CuGd3O6 (#2), temperature: 300
functional: Boltzmann equation in r2SCAN+U
remark: without scattering by spins
r2SCAN+U direction-averaged lattice thermal conductivity κL at 300 K: 3.82 W m⁻¹ K⁻¹
lattice thermal conductivity along the least conductive direction at 300 K (BTE, r2SCAN+U): 3.29 W m⁻¹ K⁻¹
r2SCAN+U Boltzmann-transport phonon thermal conductivity anisotropy factor (highest/lowest direction) at T = 300 K: 1.27